Calculations on a Si atom (in C3H9Si; bonded to 3 C, and to As of the surface) of the adsorbed product of the step SiMe3(NMe2) → SiMe3* + NMe2* on clean InAs(110) surface (coverage 0.64 per nm²) with HSE06 ΔSCF on r2SCAN+rVV10 geometries (remark: its lab check passed, but had no case like this; the product may have lower forms) yield a BE(Si 2p3/2) relative to E_vac of the surface prior to adsorption (single-line experimental calibration) of 104.93 eV.
Calculations on gaseous B(NMe3) (name: (trimethylamine)boron) with binary-encounter-Bethe (BEB) theory on G0W0 levels//ωB97X-D3(BJ) (remark: not checked against measurements) yield an electron-impact total ionization cross section (TICS) at 8 eV of 0.945 Å², an electron-impact total ionization cross section (TICS) at 10 eV of 1.93 Å², an electron-impact total ionization cross section (TICS) at 12 eV of 2.78 Å², an electron-impact total ionization cross section (TICS) at 15 eV of 3.96 Å², an electron-impact total ionization cross section (TICS) at 20 eV of 6.74 Å² and an electron-impact total ionization cross section (TICS) at 30 eV of 10.9 Å².
With HSE06 on r2SCAN geometries, we obtain for an O atom (bonded to 3 Ga; 3.24 Å from the defect) at interstitial H (charge +1; as a hydroxyl; nearest metals Ga at 2.4 Å, Zn at 2.5 Å, Ga at 3.1 Å, Ga at 3.2 Å and Ga at 3.3 Å) in amorphous In-Ga-Zn-O (In:Ga:Zn = 1:4:1) (remark: such values missed their lab check; a learned potential made the glass; includes a lasting rearrangement of the glass) an oxygen-17 quadrupolar coupling C_Q of 6.57 MHz.
With DFT-r2SCAN, we obtain for an O atom (bonded to 2 In and 1 Ga; 2.70 Å from the defect) at interstitial H (charge -1; as a hydroxyl; nearest metals In at 2.5 Å, In at 2.6 Å, In at 2.7 Å, In at 2.7 Å and In at 3.0 Å) in amorphous In-Ga-Zn-O (In:Ga:Zn = 10:1:1) (remark: not checked against measurements; a learned potential made the glass; it may ionize in a larger cell; metals trap two of the electrons, and in HSE06 such forms are almost never as stable as charge +1; includes a lasting rearrangement of the glass; without the cell's charged background, about 0.2 eV higher per unit of positive charge; with the core hole its sign may differ) an initial-state O 1s core-level shift (CLS) from the mean O binding energy in the defect-free film of -0.22 eV and an O 1s binding energy shift in the initial-state approximation, relative to the same atom without the defect of 0.46 eV.